formula & space group & method & calculated bandgap energy [eV] & measured \\
\hline
orthorhombic Tl$_{2}$Mn$_{3}$Se$_{4}$ & C222, orthorhombic & r2SCAN+rVV10 & 1.36 & - \\
LaCu2In & Fm-3m & DFT-r2SCAN & 0.00 & - \\
bromide of Millon's base (Hg$_{2}$NBr) & - & DFT-HSE06 & 2.11 & - \\
NbI3 & Cc & r2SCAN+rVV10 & 0.00 & - \\
monoclinic SrAlNbO$_{5}$ & C2/c, monoclinic & an optimally tuned hybrid with spin-orbit coupling & 5.66 & - \\
orthorhombic CsYMgTeSe$_{2}$ & Cmcm, orthorhombic & DFT-HSE06 & 2.98 & - \\
K2RuF6 & C2/m & DFT-HSE06 & 2.54 & - \\
cubic perovskite CsYbF3 & Pm-3m & DFT-HSE06 & 1.86 & - \\
KInTe2 & I4/mcm & DFT-HSE06 & 1.72 & - \\
rutile SnO2 & P42/mnm & DFT-PBE & 0.68 & band gap = 3.5 eV (rutile) \\
rhombohedral Ag$_{2}$La$_{2}$MgTe$_{5}$ & R3m, rhombohedral & DFT-HSE06 & 1.65 & - \\
hexagonal SnBrCl & P6$_{3}$mc, hexagonal & DFT-HSE06 & 3.63 & - \\
monoclinic Cs$_{2}$Ga$_{2}$GeAs$_{4}$ & C2/c, monoclinic & DFT-r2SCAN & 1.04 & - \\
cubic Mn$_{3}$GeC & Pm$\bar{3}$m, cubic & DFT-r2SCAN & 0.00 & - \\
orthorhombic Rb$_{3}$Na$_{2}$H$_{5}$ & Immm, orthorhombic & DFT-HSE06 & 3.63 & - \\
rhombohedral Cs$_{2}$Rb$_{2}$ZnP$_{2}$ & R$\bar{3}$m, rhombohedral & HSEsol & 1.36 & - \\
α-Sr3(PO4)2 & R-3m & DFT-HSE06 & 7.44 & - \\
MgMnCl6 & R-3 & DFT-PBE & 1.12 & - \\
rhombohedral Li$_{4}$O(O$_{2}$) & R$\bar{3}$m, rhombohedral & DFT-HSE06 & 5.26 & - \\
monoclinic Ca$_{2}$MnNbO$_{6}$ & P2$_{1}$/c, monoclinic & DFT-PBE & 0.00 & - \\
tetragonal Ti$_{4}$Ta$_{2}$Tc$_{3}$ & I4mm, tetragonal & DFT-r2SCAN & 0.00 & - \\
hexagonal Ra$_{4}$BaS$_{5}$ & P6$_{3}$/mmc, hexagonal & DFT-HSE06 & 3.19 & - \\
CuBe2GaTe4 & I-42m & DFT-HSE06 & 1.61 & - \\
rhombohedral Ra$_{3}$(PO$_{4}$)$_{2}$ & R$\bar{3}$m, rhombohedral & DFT-r2SCAN & 5.81 & - \\
orthorhombic BaCo$_{2}$O$_{3}$ & Cmc2$_{1}$, orthorhombic & r2SCAN+U+rVV10 & 2.03 & - \\
tetragonal K$_{2}$OsO$_{2}$Cl$_{4}$ & I4/mmm, tetragonal & DFT-PBE & 1.76 & - \\
rhombohedral NaCuNiF$_{6}$ & R$\bar{3}$, rhombohedral & r2SCAN+rVV10 & 0.39 & - \\
sodalite-type aluminum orthophosphate & P$\bar{4}$3n, cubic & DFT-r2SCAN & 6.47 & AlPO4 (phase not stated): optical gap = 8.1 eV \\
tetragonal BeGa$_{2}$SiP$_{4}$ & I$\bar{4}$2m, tetragonal & DFT-HSE06 & 2.05 & - \\
orthorhombic Cs$_{4}$PbSBr$_{4}$ & Pmm2, orthorhombic & DFT-HSE06 & 2.06 & - \\
rhombohedral BaSrHg$_{2}$O$_{4}$ & R$\bar{3}$m, rhombohedral & DFT-HSE06 & 4.01 & - \\
rhombohedral BiGaO$_{3}$ & R3c, rhombohedral & DFT-HSE06 & 4.26 & - \\